Q: What does PET-OMat-S+D3(BJ) (machine-learned potential) give for a v_{S}⁰ center (site 3 of 7) in ZrSn3S7Se (Pm) (36-atom supercell, elemental reference states)?
A: The ΔEf is 1.83 eV.

Task: estimate the DFT-r2SCAN result for a (1 1 0) slab of MnSn4Te5 (I4) (film 13.8 angstroms in thickness) (remark: not the ground state).
Answer: maximum site-projected spin moment 4.545 μB